Task: estimate the r2SCAN result for PtSc<sub>2</sub>(001) (Pnma, No. 62).
Answer: work function 3.07 eV

Task: estimate the r2SCAN result for the (21-30) surface of ScFe3Si2 (P6/mmm).
Answer: work function 3.82 eV

Q: What does r2SCAN give for AlB2-type MgB<sub>2</sub>(0001) (P6/mmm, No. 191)?
A: The work function is 3.59 eV.

Q: What does r2SCAN give for Ti<sub>10</sub>Si<sub>3</sub>As<sub>3</sub>(10-12) (P-62m, No. 189)?
A: The work function is 4.12 eV.

Task: estimate the r2SCAN+rVV10 result for In<sub>2</sub>S(10-14) (R-3m, No. 166).
Answer: work function 3.77 eV

Task: estimate the PBEsol result for Ta<sub>2</sub>ZrC<sub>3</sub>(10-13) (P-3m1, No. 164).
Answer: work function 3.11 eV

Task: estimate the r2SCAN result for ScSi(211) (Pnma, No. 62).
Answer: work function 3.78 eV

Task: estimate the r2SCAN result for the (105) surface of Pd3Al2 (I4/mmm).
Answer: work function 4.81 eV

Task: estimate the r2SCAN result for Hf<sub>3</sub>Si(010) (Cmcm, No. 63).
Answer: work function 3.90 eV

Q: What does r2SCAN give for Hf<sub>6</sub>C(11-21) (P-31m, No. 162)?
A: The work function is 3.88 eV.

Task: estimate the r2SCAN result for Ta<sub>3</sub>SnS<sub>6</sub>(0001) (P6<sub>3</sub>/mcm, No. 193).
Answer: work function 4.21 eV

Task: estimate the r2SCAN result for the (021) surface of Hf2ZnN (Cmcm).
Answer: work function 3.90 eV

Q: What does r2SCAN give for Co<sub>5</sub>B<sub>2</sub>P(102) (I4/mcm, No. 140)?
A: The work function is 4.82 eV.

Q: What does r2SCAN give for IrFe<sub>6</sub>Si(111) (P4/mmm, No. 123)?
A: The work function is 4.52 eV.

Q: What does r2SCAN give for Be<sub>2</sub>Hf(10-12) (P6/mmm, No. 191)?
A: The work function is 3.95 eV.

Task: estimate the r2SCAN result for Sn<sub>3</sub>Zr<sub>5</sub>B(0001) (P6<sub>3</sub>/mcm, No. 193).
Answer: work function 3.35 eV

Task: estimate the r2SCAN result for TaTi<sub>4</sub>N<sub>4</sub>(310) (I4/m, No. 87).
Answer: work function 3.00 eV

Q: What does r2SCAN give for CrB-type MnB(130)?
A: The work function is 4.44 eV.

Q: What does r2SCAN give for Ta<sub>2</sub>Si(332) (I4/mcm, No. 140)?
A: The work function is 4.31 eV.

Q: What does r2SCAN give for the (111) surface of FeCo5 (Cmmm)?
A: The work function is 4.55 eV.

Q: What does r2SCAN give for Sn<sub>2</sub>Mg<sub>2</sub>Ba(106) (P4/nmm, No. 129)?
A: The work function is 3.70 eV.

Task: estimate the r2SCAN result for MgSr<sub>2</sub>Ge<sub>2</sub>N<sub>2</sub>(10-1) (P2<sub>1</sub>/m, No. 11).
Answer: work function 2.90 eV

Task: estimate the r2SCAN result for Zr<sub>4</sub>ScN(100) (C2/c, No. 15).
Answer: work function 3.48 eV

Task: estimate the r2SCAN result for the (001) surface of Hf3ZnSi3 (C2/m).
Answer: work function 4.84 eV

Task: estimate the r2SCAN result for GaCa<sub>2</sub>N(001) (Cmcm, No. 63).
Answer: work function 3.05 eV

Task: estimate the r2SCAN result for the (214) surface of Hf3TaRu4 (P4/mmm).
Answer: work function 3.63 eV

Q: What does r2SCAN give for Al<sub>9</sub>Co<sub>3</sub>Y<sub>2</sub>(100) (Cmcm, No. 63) (NM calculation)?
A: The work function is 4.03 eV.

Q: What does PBEsol give for NiAs-type PdSb(10-10)?
A: The work function is 4.62 eV.

Task: estimate the r2SCAN result for IrFe<sub>8</sub>(100) (I4/mmm, No. 139).
Answer: work function 3.71 eV

Q: What does r2SCAN give for SnHfSc(11-20) (P6<sub>3</sub>/mmc, No. 194)?
A: The work function is 3.88 eV.

Task: estimate the r2SCAN result for the (131) surface of Cs2Cr3Te6 (C2/m).
Answer: work function 4.03 eV

Q: What does r2SCAN give for RhCaSi<sub>2</sub>(110) (Cmcm, No. 63)?
A: The work function is 3.02 eV.